Computed values

Crystal  Space group  Case  Theory  Remark  Theoretical band-gap energy [eV]
tetragonal WTa2C3  No. 139  -  DFT (PBEsol)  -  0.00
monoclinic RbO2F2  No. 12  -  DFT (PBEsol)  -  0.00
tetragonal IrTaSr  No. 129  -  HSE06 hybrid DFT  -  0.00
tetragonal K2SCl4Br2  No. 87  (101) face, t_film = 22.7 Å  HSEsol  -  2.60
tetragonal RuTi5  No. 123  (110) face, t_film = 8.5 Å  DFT (PBEsol)  -  0.00
orthorhombic Au2SrSiSe4  No. 23  (100) face, t_film = 16.4 Å  PBEsol+D3  -  1.19
tetragonal SnHgTl2Te4  No. 121  (100) face, t_film = 8.4 Å  HISS+SOC  -  1.39
monoclinic Ga2InTeSe2  No. 8  2D sheet, 2-layer stack  PBEsol+D3(BJ)  -  0.99
Cu2HgSiSe2Te2  Fmm2  -  r2SCAN meta-GGA  doubtful: the gap is so narrow that the bands may be crossed or inverted  0.13
orthorhombic Al2CuNi2Ti  No. 38  (010) face, t_film = 6.3 Å  HSE06 hybrid DFT  -  0.00
monoclinic MgB2F8  No. 12  2D sheet, thickness 1 layer  PBEsol+D3(BJ)  -  8.42
orthorhombic TcUC2  No. 62  -  HSE06 hybrid DFT  -  0.00
monoclinic TlCl2Br  No. 8  -  r2SCAN+D3(BJ)  -  2.15
monoclinic Ga2MnO4  No. 12  (110) face, t_film = 14.3 Å  PBEsol+DMFT  not the ground state  2.80
rhombohedral Co2VSi3  No. 160  (11-20) face, t_film = 7.5 Å  HISS  -  0.00
rhombohedral AuV6  No. 148  -  AM05  -  0.00